First-principles data

ordered Sn0.3Ge0.3Si0.4 [Cm], point defect V_Ge^× (next to 1 Ge, 1 Si and 2 Sn), relative to the pure elements, supercell of 30 atoms by r²SCAN → defect formation energy 2.33 eV
Ag2BaGeSSe3 [P1], point defect V_Ag^× (site 1 of 2), relative to the pure elements, supercell of 32 atoms by GGA-PBEsol → defect formation energy 0.18 eV
CuH3NCl [I213], neutral Cl vacancy, 48-atom cell, from the pure elements by HSE (remark: doubtful: it includes the strain energy of another functional's geometry) → defect formation energy 3.89 eV
PtRh3 [P63/mmc], point defect V_Rh^×, supercell of 24 atoms, under platinum-rich conditions by GGA-PBEsol → defect formation energy 1.32 eV
SrBaSiO4 [P21/m], point defect Sr_i^×, relative to the pure elements, supercell of 56 atoms by optB88-vdW (remark: doubtful: it includes the strain energy of another functional's geometry) → defect formation energy 4.67 eV
BaAgAlH6 [F-43m], neutral Al vacancy, 36-atom cell, from the pure elements by r²SCAN (remark: doubtful: it includes the strain energy of another functional's geometry) → defect formation energy 2.97 eV
Pt9Ti2Ge [P4/mmm], point defect V_Ti^×, relative to the pure elements, supercell of 24 atoms by MACE-MPA-0 (machine-learned potential) → defect formation energy 3.77 eV
MgGeNb2O8 [Cm], point defect V_O^× (site 4 of 8), relative to the pure elements, supercell of 36 atoms by GGA-PBEsol → defect formation energy 5.67 eV
Ta2WGe3Si3 [C2], neutral Si-on-Ge antisite (14-fold site), 27-atom cell, from the pure elements by BEEF-vdW (remark: doubtful: it includes the strain energy of another functional's geometry) → defect formation energy -0.63 eV
Mo2C [Pnnm], neutral Mo vacancy, 24-atom cell, Mo-rich by vdW-DF2 (remark: doubtful: it includes the strain energy of another functional's geometry) → defect formation energy 1.26 eV
Zn7PdCa2 [P-4m2], point defect V_Zn^× (site 5 of 5), relative to the pure elements, supercell of 30 atoms by HSE (remark: doubtful: it includes the strain energy of another functional's geometry) → defect formation energy 0.54 eV
ZnCd5S5Se [Cm], point defect V_Cd^× (site 2 of 5), relative to the pure elements, supercell of 36 atoms by MACE-MPA-0 (machine-learned potential) → defect formation energy 2.54 eV
CoAu2CuSn4 [P3m1], neutral Sn vacancy (next to 3 Au and 3 Cu), 32-atom cell, from the pure elements by rMS-RPBEl (remark: doubtful: it includes the strain energy of another functional's geometry) → defect formation energy 1.53 eV
Sr2As [I4/mmm], point defect V_Sr^× (9-fold site), supercell of 30 atoms, under arsenic-rich conditions by r²SCAN (remark: doubtful) → defect formation energy -0.45 eV
Sc2Ba2O5 [Ima2], point defect V_Sc^× (4-fold site), relative to the pure elements, supercell of 36 atoms by r2SCAN+D3(BJ) → defect formation energy 12.22 eV
ZnCd5S3Se3 [Pm], point defect Cd_i^×, relative to the pure elements, supercell of 24 atoms by SG4 → defect formation energy 2.36 eV
CuRb2Br3 [Pnma], point defect V_Br^× (site 2 of 3), relative to the pure elements, supercell of 48 atoms by MACE-MPA-0 (machine-learned potential) (remark: doubtful: the cell, or its vacuum, may be too small for this result) → defect formation energy 2.37 eV
Hf5Pt3 [P63/mcm], neutral Hf vacancy (5-fold site), 32-atom cell, Hf-rich by r²SCAN → defect formation energy 3.36 eV
Ga3Mo [P42/mnm], point defect Ga_Mo^×, supercell of 32 atoms, under gallium-rich conditions by r2SCAN+rVV10 → defect formation energy 1.11 eV
AgV2O6 [P-1], neutral vanadium-on-silver antisite, relative to the pure elements, supercell of 36 atoms by MS1 (remark: doubtful: it includes the strain energy of another functional's geometry) → defect formation energy -6.13 eV
Ru2RhAl3 [P4/mmm], neutral Al vacancy (next to 8 Ru), 24-atom cell, from the pure elements by r2SCAN+SOC → defect formation energy 4.88 eV
Sr5Si2As [I4/mcm], neutral Sr vacancy (8-fold site), 32-atom cell, from the pure elements by DFT-LDA (remark: doubtful: it includes the strain energy of another functional's geometry) → defect formation energy 1.77 eV
Ga2Zn6Y [P4/mmm], point defect Ga_Y^×, relative to the pure elements, supercell of 36 atoms by HSE (remark: doubtful: it includes the strain energy of another functional's geometry) → defect formation energy 3.42 eV
Al2In3N3As2 [Cm], point defect Li_i^×, relative to the pure elements, supercell of 30 atoms by vdW-DF-cx (remark: doubtful: it includes the strain energy of another functional's geometry) → defect formation energy 0.00 eV